DFT results

| formula | system | functional | remark | result |
|---|---|---|---|---|
| low-density amorphous structure of InGaZnO₄ at 5.53 grams per cubic centimetre | O atom (bonded to 1 In, 1 Ga and 2 Zn at 1.84 to 2.15 Å), melt-quench model no. 3, without defects | r2SCAN with semicore states | such values missed their lab check; a learned potential made the glass; the sign means little, as η is near 1 | ¹⁷O C_Q 2.65 MHz |
| amorphous indium gallium zinc oxide with an atomic ratio of In:Ga:Zn = 1:3:2 | O atom (bonded to 2 Ga and 1 Zn; 2.89 Å from the defect) at an O vacancy holding one H (charge +1; as H on metal; the missing O was bonded to 1 In, 1 Ga and 2 Zn; nearest metals Ga at 1.8 Å, Zn at 1.9 Å, In at 2.4 Å, Zn at 2.6 Å and Ga at 3.6 Å) | HSE06 on r2SCAN geometries | such values missed their lab check; a learned potential made the glass | ¹⁷O C_Q 5.49 MHz |
| In-Zn-O in the amorphous phase (In:Zn at. ratio 5:1) | O atom (bonded to 3 In and 1 Zn; 3.35 Å from the defect) at an O vacancy holding two H (charge 0; as two H on metals; the missing O was bonded to 3 In; nearest metals In at 2.0 Å, In at 2.1 Å, In at 2.3 Å, In at 2.8 Å and In at 3.3 Å) | DFT (r2SCAN) | such values missed their lab check; a learned potential made the glass; the sign means little, as η is near 1 | ¹⁷O C_Q 2.13 MHz; electric-field-gradient (EFG) asymmetry η 0.92 |
| amorphous In-Ga-Zn oxide (In:Ga:Zn = 1:1:2) | O atom (bonded to 2 Ga and 1 Zn at 1.83 to 2.11 Å), defect-free, quenched sample 6 | DFT (r2SCAN) | such values missed their lab check; a learned potential made the glass | ¹⁷O C_Q -4.07 MHz; electric-field-gradient (EFG) asymmetry η 0.81 |
| amorphous indium gallium zinc oxide with an atomic ratio of In:Ga:Zn = 3:1:1 | O atom (bonded to 1 In and 2 Ga; 3.10 Å from the defect) at an O vacancy holding two H (charge 0; as two H on metals; the missing O was bonded to 3 In and 1 Ga; nearest metals Ga at 1.8 Å, In at 2.3 Å, In at 2.7 Å, In at 2.7 Å and In at 3.4 Å) | HSE06 on r2SCAN geometries | such values missed their lab check; a learned potential made the glass | ¹⁷O C_Q 5.13 MHz |
| amorphous indium gallium zinc oxide with an atomic ratio of In:Ga:Zn = 10:1:1 | O atom (bonded to 3 In and 1 Ga; 3.26 Å from the defect) at interstitial H (charge +1; as a hydroxyl; nearest metals In at 2.7 Å, In at 2.7 Å, In at 2.8 Å, In at 2.8 Å and In at 2.9 Å) | HSE06 on r2SCAN geometries | such values missed their lab check; a learned potential made the glass; the sign means little, as η is near 1 | ¹⁷O C_Q 2.29 MHz |
| amorphous indium gallium zinc oxide with an atomic ratio of In:Ga:Zn = 4:2:3 | O atom (bonded to 3 In and 1 Zn; 2.95 Å from the defect) at an O vacancy (charge +2; the missing O was bonded to 3 In and 1 Ga; nearest metals In at 2.0 Å, In at 2.4 Å, In at 2.7 Å, Ga at 2.9 Å and In at 3.2 Å) | LAK on r2SCAN geometries | such values missed their lab check; a learned potential made the glass | ¹⁷O C_Q -1.43 MHz |
| amorphous indium gallium zinc oxide with an atomic ratio of In:Ga:Zn = 2:1:1 | O atom (bonded to 2 In and 2 Zn; 2.88 Å from the defect) at an O vacancy (charge +2; the missing O was bonded to 2 In and 1 Zn; nearest metals In at 2.2 Å, Zn at 2.4 Å, In at 2.4 Å, In at 3.1 Å and Zn at 3.2 Å) | DFT (r2SCAN) | such values missed their lab check; a learned potential made the glass | ¹⁷O C_Q -2.59 MHz; electric-field-gradient (EFG) asymmetry η 0.38 |